Computed values

Compound  Space group  Theory  Result
Sc2ZrNbO  P4/mmm  r²SCAN  imaginary dielectric function ε2 (interband only) at 3 eV 15; imaginary dielectric function ε2 (interband only) at 5 eV 7.5
tetragonal CrGeMoO6  P42nm  r2SCAN+U  effective mass of electrons in the (001) plane 1.9 m_0; me* along c 34 m_0
monoclinic C16H14N2O4Pb  C2/c  r2SCAN+rVV10  volume per atom 10 A^3/atom
rhombohedral Sc2Ga2Te  R-3m  r²SCAN  bare intraband plasma frequency ħω_p 2.39 eV; lowest-energy plasmon 15.60 eV; total solar absorptance of an opaque surface 52 %; visible transmittance T_vis at a film thickness of 10 nm 23 %; width of the hyperbolic frequency range 0.00 eV; average interband ε₂ between 800 and 2500 nm 21